Calculated properties

DFT-r2SCAN predicts that BCu2GaS4 [I-4] has a density of 4.289 g/cm³, a mean distance to the nearest neighbour of 2.075 Å, a lattice constant a of 5.139 Å, a lattice constant c of 9.846 Å, a mean distance from B to its 4 nearest neighbours of 1.947 Å and a mean distance from Ga to its 4 nearest neighbours of 2.287 Å.

DFT-r2SCAN gives Sn5SeTe4 [R-3m] a density of 6.290 g/cm³, a mean distance to the nearest neighbour of 3.136 Å, a lattice constant a of 4.457 Å, a lattice constant c of 54.46 Å and a mean distance from the Sn site to its 6 nearest neighbours of 3.150 Å.

DFT-r2SCAN predicts that H6NaRb5 [P-62m] has a density of 2.595 g/cm³, a mean distance to the nearest neighbour of 2.789 Å, a lattice constant a of 6.940 Å, a lattice constant c of 6.999 Å, a mean distance from Na to its 6 nearest neighbours of 2.711 Å and a mean distance from Rb to its 6 nearest neighbours of 2.944 Å.

DFT-r2SCAN predicts that NbNi4V [Cmmm] has a density of 8.617 g/cm³, a mean distance to the nearest neighbour of 2.511 Å, a mean distance from Nb to its 10 nearest neighbours of 2.539 Å and a mean distance from V to its 10 nearest neighbours of 2.530 Å.

r2SCAN+D3(BJ) gives AsAuSe4 [P-1] a density of 5.577 g/cm³, a mean distance to the nearest neighbour of 2.359 Å, a lattice constant a of 6.008 Å, a lattice constant b of 7.491 Å, a lattice constant c of 8.055 Å and a mean distance from As to its 4 nearest neighbours of 2.336 Å.

DFT-r2SCAN gives In3Ga2Al2P7 [R3m] a density of 3.958 g/cm³, a mean distance to the nearest neighbour of 2.401 Å, a lattice constant a of 3.995 Å, a lattice constant c of 68.73 Å and a mean distance from the P site to its 4 nearest neighbours of 2.451 Å.

DFT-HSE06 gives Pb6CdS7 [I4/mmm] a density of 7.196 g/cm³, a mean distance to the nearest neighbour of 2.754 Å, a lattice constant a of 4.198 Å, a lattice constant c of 41.38 Å and a mean distance from the S site to its 6 nearest neighbours of 2.965 Å.

DFT-r2SCAN gives NiPtRh10 [I4/mmm] a density of 13.00 g/cm³, a mean distance to the nearest neighbour of 2.677 Å, a lattice constant a of 3.792 Å, a lattice constant c of 22.79 Å, a mean distance from Pt to its 12 nearest neighbours of 2.683 Å and a mean distance from Ni to its 12 nearest neighbours of 2.683 Å.

DFT-r2SCAN predicts that CaHfSb [P4/nmm] has a density of 7.199 g/cm³, a mean distance to the nearest neighbour of 3.083 Å, a lattice constant a of 4.343 Å, a lattice constant c of 8.323 Å and a mean distance from the Hf site to its 8 nearest neighbours of 3.060 Å.

DFT-r2SCAN predicts that Ba3SSe3Sr [Pmmm] has a density of 4.641 g/cm³, a mean distance to the nearest neighbour of 3.219 Å, a lattice constant a of 4.591 Å, a lattice constant b of 6.515 Å, a lattice constant c of 9.192 Å and a mean distance from Ba to its 6 nearest neighbours of 3.266 Å.

DFT-r2SCAN predicts that CdPb5S2Se4 [P1] (remark: doubtful: two programs disagree under PBEsol) has a density of 7.607 g/cm³.

DFT-r2SCAN predicts that Al3As3Ga5P5 [P3m1] has a density of 3.951 g/cm³, a mean distance to the nearest neighbour of 2.386 Å, a lattice constant a of 3.905 Å, a lattice constant c of 25.75 Å and a mean distance from the Ga site to its 4 nearest neighbours of 2.396 Å.

r2SCAN+rVV10 predicts that OPt2S5Si2 [Cm] has a density of 5.293 g/cm³, a mean distance to the nearest neighbour of 2.095 Å, a lattice constant a of 14.30 Å, a lattice constant b of 3.282 Å, a lattice constant c of 8.819 Å and a β of the conventional cell of 109.3 °.

DFT-r2SCAN gives PdTe3Se2 [P2/m] a density of 6.519 g/cm³, a mean distance to the nearest neighbour of 2.662 Å, a lattice constant a of 5.164 Å, a lattice constant b of 4.035 Å, a lattice constant c of 7.932 Å and a β of the conventional cell of 94.02 °.

DFT-r2SCAN predicts that I6IrLiRb2 [P-3m1] has a density of 4.773 g/cm³, a mean distance to the nearest neighbour of 2.951 Å, a lattice constant a of 8.009 Å, a lattice constant c of 7.088 Å and a mean distance from I to its 2 nearest neighbours of 2.826 Å.

DFT-r2SCAN predicts that I5K3Li2 [Imm2] has a density of 3.183 g/cm³, a mean distance to the nearest neighbour of 3.052 Å, a lattice constant a of 4.506 Å, a lattice constant b of 23.05 Å, a lattice constant c of 7.692 Å and a mean distance from the K site to its 8 nearest neighbours of 3.756 Å.

DFT-r2SCAN gives GePtZr4 [I422] a density of 8.669 g/cm³, a mean distance to the nearest neighbour of 2.827 Å, a lattice constant a of 6.597 Å, a lattice constant c of 5.568 Å and a mean distance from the Pt site to its 10 nearest neighbours of 2.835 Å.

DFT-r2SCAN gives Sc6AsP2S3 [C2/m] a density of 3.743 g/cm³, a mean distance to the nearest neighbour of 2.620 Å, a lattice constant a of 6.484 Å, a lattice constant b of 11.23 Å, a lattice constant c of 6.496 Å and a β of the conventional cell of 109.4 °.

DFT-r2SCAN predicts that AlNbO6Sr2 [Fm-3m] (-0.8% uniaxial deformation along [110]) has a density of 5.524 g/cm³, a mean distance to the nearest neighbour of 2.079 Å, a shortest distance from Sr to its first shell of neighbours of 2.731 Å, a longest distance from Sr to its first shell of neighbours of 2.757 Å and a mean transverse strain of 0.190 %.

DFT-r2SCAN predicts that HfSb2Y2Zr [Immm] has a density of 7.582 g/cm³, a mean distance to the nearest neighbour of 3.060 Å, a mean distance from Zr to its 8 nearest neighbours of 3.041 Å and a mean distance from Hf to its 8 nearest neighbours of 3.035 Å.

DFT-r2SCAN predicts that AgHg2InS2Se2 [Cm] has a density of 6.510 g/cm³, a mean distance to the nearest neighbour of 2.553 Å, a lattice constant a of 15.59 Å, a lattice constant b of 4.248 Å, a lattice constant c of 7.306 Å and a β of the conventional cell of 116.9 °.

DFT-r2SCAN predicts that MgZn3SeTe3 [R3m] has a density of 5.039 g/cm³, a mean distance to the nearest neighbour of 2.592 Å, a lattice constant a of 4.303 Å, a lattice constant c of 42.07 Å and a mean distance from the Zn site to its 4 nearest neighbours of 2.627 Å.

DFT-r2SCAN gives Fe3Ni5 [P2/m] a density of 8.670 g/cm³, a mean distance to the nearest neighbour of 2.470 Å, a lattice constant a of 5.016 Å, a lattice constant b of 3.487 Å, a lattice constant c of 5.614 Å and a β of the conventional cell of 115.9 °.

DFT-r2SCAN predicts that InTe2Y [R-3m] has a density of 5.585 g/cm³, a mean distance to the nearest neighbour of 3.181 Å, a lattice constant a of 4.417 Å, a lattice constant c of 24.23 Å and a mean distance from the Te site to its 6 nearest neighbours of 3.259 Å.